Zn3NiS5 [P21] by r²SCAN+rVV10 => enthalpy of formation -0.76 eV/atom
Sr3IrO5 [Pcca] by r²SCAN => enthalpy of formation -2.35 eV/atom
Li2BeGeO4 [I-4] by r²SCAN+rVV10 => enthalpy of formation -2.39 eV/atom
NiScAlS4 [Imma] by r²SCAN+rVV10 => enthalpy of formation -1.34 eV/atom
ZnTiSb2O6 [P2/c] by r²SCAN+rVV10 => enthalpy of formation -2.05 eV/atom
HfAlC [Pmma] by PBEsol => enthalpy of formation -0.63 eV/atom
W2Mo2Mn [P4/nmm] by r²SCAN => enthalpy of formation 0.11 eV/atom
Mn2PtAl [P4/mmm] by r²SCAN => enthalpy of formation -0.64 eV/atom
SrMo2O6 [P21/m] by r²SCAN => enthalpy of formation -2.29 eV/atom
MgPdV2O6 [Amm2] by r²SCAN+U => enthalpy of formation -2.11 eV/atom
Ta5C3 [Pbca] by r²SCAN => enthalpy of formation -0.67 eV/atom
Cu2ScAlCr8S16 [P-4m2] by r²SCAN => enthalpy of formation -1.11 eV/atom